Simulation summary

crystal; space group; case; method; result
hexagonal CaPdNi3B; P6/mmm; -; SCAN+rVV10; electronic DOS in a window of about ±0.4 eV centered on the Fermi energy 0.559 states/eV per atom
monoclinic Zr2VS4Te2; Cm; neutral H interstitial, supercell of 27 atoms; PBEsol+DMFT; "largest lasting magnetic moment of any d shell in the paramagnetic regime 1.779 μ_B; largest instantaneous d-electron local moment 2.339 μ_B"